* MnLi3Sb2 (No. 115): DFT (r2SCAN) mass density 4.23 g/cm^3, E_hull (compound itself excluded from the hull) 48 meV/atom, E_coh 2.71 eV/atom, DOS at the Fermi level 0.17 per eV per atom
* Pb2CdF6 (P-62m): DFT (r2SCAN) mass density 8.42 g/cm^3, E_hull (compound itself excluded from the hull) 27 meV/atom, E_coh 3.84 eV/atom
* CoFeAs (No. 129): DFT (r2SCAN) mass density 7.74 g/cm^3, E_hull (compound itself excluded from the hull) 170 meV/atom, E_coh 4.15 eV/atom, DOS at the Fermi level 0.42 per eV per atom
* Li4Mn3Ge2P6 (C222): DFT (r2SCAN) mass density 3.26 g/cm^3, E_coh 3.29 eV/atom, DOS at the Fermi level 0.30 per eV per atom
* InDy2Ge2 (No. 127): DFT (r2SCAN) mass density 8.63 g/cm^3, E_hull (compound itself excluded from the hull) -1 meV/atom, DOS at the Fermi level 0.45 per eV per atom
* BeSiO2F2 (No. 113): rev-vdW-DF2 mass density 2.79 g/cm^3, E_hull (compound itself excluded from the hull) 154 meV/atom
* RbHgSb (P-6m2): HSEsol mass density 6.19 g/cm^3, E_hull (compound itself excluded from the hull) 7 meV/atom
* CuBaRbO2 (No. 63), non-spin-polarized: DFT (r2SCAN) mass density 5.12 g/cm^3, E_coh 4.20 eV/atom
* CsSe (No. 71): DFT (r2SCAN) mass density 3.60 g/cm^3, E_hull (compound itself excluded from the hull) -36 meV/atom, E_coh 2.75 eV/atom
* CrLi3F6 (No. 146): r²SCAN+U mass density 3.20 g/cm^3, E_hull (compound itself excluded from the hull) -11 meV/atom
* SnMn2Ca2Ge (No. 99): r²SCAN+rVV10 mass density 4.60 g/cm^3, E_hull (compound itself excluded from the hull) 16 meV/atom, E_coh 3.72 eV/atom
* PbF4 (I4/mmm): r²SCAN+rVV10 mass density 6.64 g/cm^3, E_hull (compound itself excluded from the hull) 33 meV/atom, E_coh 3.36 eV/atom; vs experiment: density = 6.7 g/cm³ (tetragonal, 298 K), cohesive energy = 3.02 eV per atom (heats of formation)
* NiSi2 (nickel disilicide) (No. 225): DFT (PBE) mass density 4.72 g/cm^3, E_hull (compound itself excluded from the hull) -19 meV/atom, E_coh 4.98 eV/atom, DOS at the Fermi level 0.30 per eV per atom; vs experiment: density = 4.89 g/cm³ (cubic)
* Re2O4Cl5 (No. 1): r²SCAN+rVV10 mass density 4.28 g/cm^3, E_hull (compound itself excluded from the hull) 6 meV/atom, E_coh 4.34 eV/atom
* SnAs2Te4 (No. 166): r²SCAN+rVV10 mass density 6.35 g/cm^3, E_hull (compound itself excluded from the hull) 30 meV/atom, E_coh 2.86 eV/atom
* Pr2Zn3 (Immm): DFT (PBE) mass density 6.75 g/cm^3, E_hull (compound itself excluded from the hull) 67 meV/atom, DOS at the Fermi level 1.31 per eV per atom
* VCr2S3 (No. 193): DFT (r2SCAN) mass density 4.35 g/cm^3, E_hull (compound itself excluded from the hull) 37 meV/atom, E_coh 4.42 eV/atom, DOS at the Fermi level 0.39 per eV per atom
* Cs2Rb5K2Br9 (Amm2): r²SCAN+rVV10 mass density 3.08 g/cm^3, E_coh 3.08 eV/atom
* TcNiBi2AcO9 (No. 4): r²SCAN+U mass density 8.15 g/cm^3, E_hull (compound itself excluded from the hull) 31 meV/atom
* Ir2CsP2 (No. 139): DFT (r2SCAN) mass density 8.56 g/cm^3, E_hull (compound itself excluded from the hull) -123 meV/atom, DOS at the Fermi level 0.22 per eV per atom
* Co9W2U4B4 (No. 191): DFT (r2SCAN) mass density 13.50 g/cm^3, E_coh 5.71 eV/atom, DOS at the Fermi level 0.641 per eV per atom
* Ba2YInSe2S3 (Cmc21): DFT (PBE) mass density 4.70 g/cm^3, E_hull (compound itself excluded from the hull) 11 meV/atom, E_coh 4.47 eV/atom
* TaKS5 (No. 20): r²SCAN+rVV10 mass density 3.65 g/cm^3, E_hull (compound itself excluded from the hull) 100 meV/atom, E_coh 4.38 eV/atom
* quadruple perovskite Ru4Cu3NaO12: DFT (PBE) mass density 6.58 g/cm^3, E_hull (compound itself excluded from the hull) 21 meV/atom, E_coh 4.73 eV/atom, DOS at the Fermi level 0.74 per eV per atom